Within harmonic transition-state theory on optB88-vdW//rev-vdW-DF2, the reaction Rh(EtCp)(cod)* → Rh(cod)* + (EtCp)* on Rh(111) precovered with 10.2 H per nm² (1.57 nm² cell, cod: 1,5-cyclooctadiene) (remark: the same calculation in rev-vdW-DF2 missed its lab check on clean surfaces' barriers; the path may rise further; only an estimate, as no saddle converged; may be too fast, as any rise to the separated fragments isn't counted) is found to have a log10(k_f/s⁻¹) at 200 °C of 7.0, a log10(k_f/s⁻¹) at 300 °C of 7.9 and a log10(k_f/s⁻¹) at 400 °C of 8.5.

Within harmonic transition-state theory on r2SCAN+rVV10//rev-vdW-DF2, the surface reaction MoCl4_ads → MoCl3_ads + Cl_ads on Mo(110) with 14.3 × 10¹⁴ cm⁻² of preadsorbed Al (slab cell with a surface area of 1.12 nm²) (remark: the same calculation in rev-vdW-DF2 missed its lab check on clean surfaces' barriers; it may split as it lands; may be too fast, as any rise to the separated fragments isn't counted; further bonds break past the saddle) is found to have a log10(k_f/s⁻¹) at 200 °C of 7.0, a log10(k_f/s⁻¹) at 300 °C of 8.1 and a log10(k_f/s⁻¹) at 400 °C of 8.8.

Within harmonic transition-state theory on RPBE//rev-vdW-DF2, (CH3)2NNH2* → CH3N(CH2)NH2* + H* on Ru(0001) precovered with 1.3 hfac nm⁻² (1.59 nm² cell, hfac: hexafluoroacetylacetonate) (remark: may be too fast, as any rise to the separated fragments isn't counted) is found to have a log10(k_f/s⁻¹) at 200 °C of 6.9, a log10(k_f/s⁻¹) at 300 °C of 8.0 and a log10(k_f/s⁻¹) at 400 °C of 8.7.

Within harmonic transition-state theory on rev-vdW-DF2, the surface reaction NO(ads) → N(ads) + O(ads) on Ir(100) (remark: this method missed its lab check on barriers) is found to have a log10(k_f/s⁻¹) at 200 °C of 9.9, a log10(k_f/s⁻¹) at 300 °C of 10.3, a log10(k_f/s⁻¹) at 400 °C of 10.6 and a base-10 logarithm of the per-site reverse rate constant in s⁻¹ at 300 °C and unit coverages of 4.1.